Ge2PbSi2 (space group Imm2), at the lattice parameters of SnGe2Si2 / PBEsol (remark: without LO-TO splitting) / highest phonon wavenumber at q = 0 (without LO–TO splitting) 452 cm⁻¹
Br4K2NaRb (space group P2/m), +1.5% equibiaxial strain in (001) / r2SCAN+D3(BJ)-ATM (remark: without LO-TO splitting) / highest phonon wavenumber at q = 0 (without LO–TO splitting) 151 cm⁻¹